DFT results

crystal	system	method	remark	initial-state Bader charge of Mo (no core hole) [e]	Bader atomic charge q(Mo) in the core-hole final state, hole charge counted [e]
bare Mo(110) surface	surface Mo atom (bonded to 10 Mo, and to 2 O and Ru of the adsorbate; level with the adsorbate-free surface's top heavy atom) beside intact adsorbed Ru(acac)3, areal coverage of 0.65 per square nanometer	r2SCAN on r2SCAN+rVV10 geometries	partly dissociated, with a bond stretched by over 18%; at best metastable, as a reacted form is lower	0.55	0.09